With rev-vdW-DF2, we obtain for Zr2SOH2Br2 in Pm a mh* (harmonic average over directions) of 0.996 m0, a VRH shear modulus G of 25.22 GPa, a Hill-averaged Young's modulus of 63.43 GPa, a median optical transition energy of 5.379 eV and a Poisson's ratio νH in the Hill approximation of 0.258.